PBEsol gives Sc substituting for Ca in CaMg2La (space group Fm-3m) (1 in 8) a substitution energy of 0.29 eV. MACE-MPA-0 (machine-learned potential) predicts that a substitutional lead impurity at the bismuth site (Pb_Bi) in Yb-Ag-Bi compound YbAgBi (space group P63mc, #186) (1-in-12 replacement) has a substitution energy of 0.60 eV. MACE-MPA-0 (machine-learned potential) gives a substitutional gold impurity at the platinum site (Au_Pt) in Ba-Pt-Pd compound Ba4PtPd2 (space group I-42d, #122) (1-in-4 replacement) a substitution energy of 0.12 eV. rVV10 predicts that a substitutional gallium impurity at the nitrogen site (Ga_N) in pyrite PtN2 (1-in-16 replacement) (remark: doubtful: it includes the strain energy of another functional's geometry) has a substitution energy of 3.11 eV. r2SCAN gives Ba substituting for Cs (next to 2 Br, 3 Cl and 1 H) in Cs4HCl2Br (space group P2/m) (1 in 16) a substitution energy of 0.79 eV. MACE-MPA-0 (machine-learned potential) predicts that a substitutional mercury impurity at the gallium site (Hg_Ga) in Mg-Cu-Ga compound Mg2Cu3Ga (space group P63/mmc, #194) (1-in-6 replacement) has a substitution energy of 0.83 eV. PET-OMat-S (machine-learned potential) gives a substitutional lead impurity at the indium site (Pb_In) (6-fold site) in Pt-In compound Pt2In3 (space group P-3m1, #164) (1-in-18 replacement) a substitution energy of 0.92 eV. r2SCAN gives a substitutional scandium impurity at the calcium site (Sc_Ca) in Ca-Ag-In compound CaAg2In2 (space group Fmmm, #69) (1-in-6 replacement) (remark: doubtful: it includes the strain energy of another functional's geometry) a substitution energy of 0.83 eV. PET-OMat-S (machine-learned potential) predicts that a substitutional nickel impurity at the lithium site (Ni_Li) (site 2 of 2) in wurtz-kesterite Li2CoSnS4 (1-in-8 replacement) has a substitution energy of 2.14 eV. MACE-MPA-0 (machine-learned potential) gives B substituting for Si in reidite (ZrSiO4) (space group I41/a) (1 in 10) a substitution energy of 3.54 eV. r2SCAN-L gives La substituting for Y (site 1 of 3) in Y3Sc2In2N7 (space group R3m) (1 in 9) (remark: doubtful: it includes the strain energy of another functional's geometry) a substitution energy of 1.39 eV. PBEsol predicts that Bi substituting for Si in Ca3SiO (space group Pm-3m) (1 in 7) has a substitution energy of -0.72 eV.